gaseous CF3SH, name: trifluoromethanethiol
functional: binary-encounter-Bethe (BEB) theory on G0W0 levels//ωB97X-D3(BJ)
remark: not checked against measurements
total electron ionization cross section at 100 eV: 8.46 Å²
total electron ionization cross section at 200 eV: 7.38 Å²
total electron ionization cross section at 500 eV: 4.70 Å²
total electron ionization cross section at 1000 eV: 2.95 Å²

gaseous SH, name: sulfanyl radical
functional: binary-encounter-Bethe (BEB) theory on G0W0 levels//ωB97X-D3(BJ)
remark: not checked against measurements
total electron ionization cross section at 100 eV: 3.95 Å²
total electron ionization cross section at 200 eV: 2.93 Å²
total electron ionization cross section at 500 eV: 1.63 Å²
total electron ionization cross section at 1000 eV: 0.965 Å²

gaseous SiH3(OtBu), name: (tert-butoxy)silane
functional: binary-encounter-Bethe (BEB) theory on G0W0 levels//ωB97X-D3(BJ)
remark: not checked against measurements
total electron ionization cross section at 100 eV: 16.8 Å²
total electron ionization cross section at 200 eV: 13.3 Å²
total electron ionization cross section at 500 eV: 7.76 Å²
total electron ionization cross section at 1000 eV: 4.69 Å²

gaseous InFBr2, name: dibromofluoroindium
functional: binary-encounter-Bethe (BEB) theory on G0W0 levels//ωB97X-D3(BJ)
remark: not checked against measurements
total electron ionization cross section at 100 eV: 12.4 Å²
total electron ionization cross section at 200 eV: 10.1 Å²
total electron ionization cross section at 500 eV: 6.12 Å²
total electron ionization cross section at 1000 eV: 3.77 Å²

gaseous ZrCl4(OH2), name: aquatetrachlorozirconium
functional: binary-encounter-Bethe (BEB) theory on G0W0 levels//ωB97X-D3(BJ)
remark: not checked against measurements
total electron ionization cross section at 100 eV: 19.6 Å²
total electron ionization cross section at 200 eV: 15.3 Å²
total electron ionization cross section at 500 eV: 8.86 Å²
total electron ionization cross section at 1000 eV: 5.34 Å²

gaseous AlMe3, name: trimethylaluminium (TMA)
functional: binary-encounter-Bethe (BEB) theory on G0W0 levels//ωB97X-D3(BJ)
remark: not checked against measurements
total electron ionization cross section at 100 eV: 12.6 Å²
total electron ionization cross section at 200 eV: 9.62 Å²
total electron ionization cross section at 500 eV: 5.47 Å²
total electron ionization cross section at 1000 eV: 3.27 Å²

gaseous NbF5(PMe3), name: pentafluoro(trimethylphosphine)niobium
functional: binary-encounter-Bethe (BEB) theory on G0W0 levels//ωB97X-D3(BJ)
remark: not checked against measurements
total electron ionization cross section at 100 eV: 21.9 Å²
total electron ionization cross section at 200 eV: 18.7 Å²
total electron ionization cross section at 500 eV: 11.7 Å²
total electron ionization cross section at 1000 eV: 7.27 Å²

gaseous HOBr, name: hypobromous acid
functional: binary-encounter-Bethe (BEB) theory on G0W0 levels//ωB97X-D3(BJ)
remark: not checked against measurements
total electron ionization cross section at 100 eV: 5.89 Å²
total electron ionization cross section at 200 eV: 4.70 Å²
total electron ionization cross section at 500 eV: 2.77 Å²
total electron ionization cross section at 1000 eV: 1.68 Å²

gaseous CFCl2Br, name: bromodichlorofluoromethane
functional: binary-encounter-Bethe (BEB) theory on G0W0 levels//ωB97X-D3(BJ)
remark: not checked against measurements
total electron ionization cross section at 100 eV: 12.7 Å²
total electron ionization cross section at 200 eV: 10.1 Å²
total electron ionization cross section at 500 eV: 5.97 Å²
total electron ionization cross section at 1000 eV: 3.62 Å²

gaseous Zn(GeH3)Cl, name: chloro(germyl)zinc
functional: binary-encounter-Bethe (BEB) theory on G0W0 levels//ωB97X-D3(BJ)
remark: not checked against measurements
total electron ionization cross section at 100 eV: 10.7 Å²
total electron ionization cross section at 200 eV: 8.50 Å²
total electron ionization cross section at 500 eV: 5.18 Å²
total electron ionization cross section at 1000 eV: 3.24 Å²

gaseous WOF4(NHMe2), name: (dimethylamine)tetrafluorooxotungsten
functional: binary-encounter-Bethe (BEB) theory on G0W0 levels//ωB97X-D3(BJ)
remark: not checked against measurements
total electron ionization cross section at 100 eV: 18.1 Å²
total electron ionization cross section at 200 eV: 15.8 Å²
total electron ionization cross section at 500 eV: 10.1 Å²
total electron ionization cross section at 1000 eV: 6.29 Å²

gaseous HfOCl2, name: dichlorooxohafnium
functional: binary-encounter-Bethe (BEB) theory on G0W0 levels//ωB97X-D3(BJ)
remark: not checked against measurements
total electron ionization cross section at 100 eV: 12.2 Å²
total electron ionization cross section at 200 eV: 9.71 Å²
total electron ionization cross section at 500 eV: 5.70 Å²
total electron ionization cross section at 1000 eV: 3.46 Å²